{"formula": "CuNbGe", "sg": "I4/mmm", "xc": "PBEsol+SOC", "remark": "doubtful: it includes the strain energy of another functional's geometry", "E_form [eV/atom]": -0.4}
{"formula": "Be3MgCd2Se6", "sg": "C2", "xc": "r2SCAN meta-GGA", "average distance from Mg to its 4 nearest neighbors [Å]": 2.547, "average distance from Cd to its 4 nearest neighbors [Å]": 2.618}
{"formula": "PbSn2GeSe2Te2", "sg": "Pm", "xc": "HISS", "calculated bandgap [eV]": 0.7}
{"formula": "AlKSbH", "sg": "R3m", "case": "(0001)-plane biaxial strain: +2%", "xc": "DFT (PBEsol)", "remark": "without LO-TO splitting", "highest phonon wavenumber at q = 0 (without LO–TO splitting) [1/cm]": 1551}
{"formula": "ZrPbO4", "sg": "I41/a", "xc": "PET-OMat-S (machine-learned potential)", "softest optical mode frequency at q = 0 (negative if unstable) [1/cm]": -52.29}
{"formula": "calcium silicofluoride (CaSiF6)", "sg": "Fm-3m", "xc": "vdW-DF-cx", "bulk modulus [GPa]": 64}
{"formula": "LaAl2Ca", "sg": "Fm-3m", "xc": "r2SCAN meta-GGA", "remark": "doubtful: two programs disagree under PBEsol", "electron-phonon coupling strength λ": 0.747}
{"formula": "Al5As2Sb3", "sg": "R3m", "xc": "HSE06 hybrid DFT", "calculated bandgap [eV]": 1.1}